Compound	Symmetry	Case	Theory	Remark	Result
GaTlSeTe	P6₃mc	-	PBE+D3	doubtful	D(E) averaged from about 0.2 eV below to about 0.2 eV above EF 0.095 states/eV per atom
Ga₃InSb₃As	P3m1	-	PBEsol	-	D(E) averaged from about 0.2 eV below to about 0.2 eV above EF 0.067 states/eV per atom
Ag-Bi compound Ag₃Bi	Pm-3m	-	PBE	-	D(E) averaged from about 0.2 eV below to about 0.2 eV above EF 0.291 states/eV per atom; mean Fermi speed 10.78 10⁵ m/s
Hf₄NbN₅ (hafnium niobium nitride)	I4/mmm	-	WC	-	D(E) averaged from about 0.2 eV below to about 0.2 eV above EF 0.288 states/eV per atom
PtPdSeTe	Pmm2	-	PBEsol	doubtful	D(E) averaged from about 0.2 eV below to about 0.2 eV above EF 0.187 states/eV per atom
Rh₄SiAs	R-3m	-	PBE	-	D(E) averaged from about 0.2 eV below to about 0.2 eV above EF 0.514 states/eV per atom
tungsten	-	-	PBEsol+SOC	-	D(E) averaged from about 0.2 eV below to about 0.2 eV above EF 0.431 states/eV per atom; mean Fermi speed 7.969 10⁵ m/s
BC8 tin	-	-	PBE	-	D(E) averaged from about 0.2 eV below to about 0.2 eV above EF 0.273 states/eV per atom
CuGaOS	P3m1	-	PBE+U	-	D(E) averaged from about 0.2 eV below to about 0.2 eV above EF 0.296 states/eV per atom; mean Fermi speed 3.642 10⁵ m/s
Ti-Nb-Ga compound TiNbGa₂	Pmmm	-2.25% biaxial (001) strain at constant perpendicular cell length	PBEsol	-	D(E) averaged from about 0.2 eV below to about 0.2 eV above EF 0.470 states/eV per atom; mean Fermi speed 4.893 10⁵ m/s; strain energy Es 18.73 meV per atom
L10 CuNi	-	+3% equibiaxial strain in (100)	PBE	doubtful	D(E) averaged from about 0.2 eV below to about 0.2 eV above EF 1.220 states/eV per atom; average in-plane stress (tensile positive) 8.457 GPa
NbMoN2	P-6m2	at 7.5 GPa	PBEsol	-	D(E) averaged from about 0.2 eV below to about 0.2 eV above EF 0.375 states/eV per atom
copper(II) sulfide	P4₂/mmc	under uniaxial strain of -0.8% in the [100] direction	optB88-vdW	-	D(E) averaged from about 0.2 eV below to about 0.2 eV above EF 0.405 states/eV per atom; mean Fermi speed 5.959 10⁵ m/s; strain energy Es 0.336 meV per atom; longitudinal stress in uniaxial tension (+) or compression (−) -0.698 GPa
Cd₄CI₄	I4/mmm	-	PBE	doubtful	D(E) averaged from about 0.2 eV below to about 0.2 eV above EF 0.130 states/eV per atom
MoWTe₂S₂	-	two-dimensional (2D) nanosheet, strained +1.2% along both in-plane axes	PBE	-	D(E) averaged from about 0.2 eV below to about 0.2 eV above EF 0.335 states/eV per atom; strain energy Es 3.841 meV per atom; mean in-plane 2D stress (positive = tensile) 1.446 N/m
Ti2CuAl	Cmmm	-	PBE	-	D(E) averaged from about 0.2 eV below to about 0.2 eV above EF 1.050 states/eV per atom; mean Fermi speed 2.981 10⁵ m/s
Hg₂PF	R3m	-	PBEsol	-	D(E) averaged from about 0.2 eV below to about 0.2 eV above EF 0.215 states/eV per atom
GeSn₂	P-3m1	pressure: 3 GPa	r2SCAN	-	D(E) averaged from about 0.2 eV below to about 0.2 eV above EF 0.047 states/eV per atom
AlGaNSb	Pmm2	-	PBEsol	-	D(E) averaged from about 0.2 eV below to about 0.2 eV above EF 0.306 states/eV per atom; mean Fermi speed 7.755 10⁵ m/s
WMo	R-3m	at 3 GPa	WC	-	D(E) averaged from about 0.2 eV below to about 0.2 eV above EF 0.752 states/eV per atom; mean Fermi speed 6.941 10⁵ m/s
Zr₂N (zirconium nitride)	P4₂/mnm	fixed Ti₂N cell	rSCAN	-	D(E) averaged from about 0.2 eV below to about 0.2 eV above EF 0.487 states/eV per atom
YInN₂ (yttrium indium nitride)	P4/mmm	under uniaxial strain of -1% in the [110] direction	PBEsol	doubtful	D(E) averaged from about 0.2 eV below to about 0.2 eV above EF 0.034 states/eV per atom
W-Ir-Co compound W₂IrCo₅	Amm2	fixed Ta₂IrCo₅ cell	LDA	-	D(E) averaged from about 0.2 eV below to about 0.2 eV above EF 0.960 states/eV per atom; spin polarization near the Fermi level 0.93 %; highest spin moment of any atom 0.155 Bohr magnetons
A15-type V₃Ge	-	-4.5% biaxial (001) strain at constant perpendicular cell length	PBEsol	-	D(E) averaged from about 0.2 eV below to about 0.2 eV above EF 1.158 states/eV per atom; strain energy Es 80.73 meV per atom; average in-plane stress (tensile positive) -25.40 GPa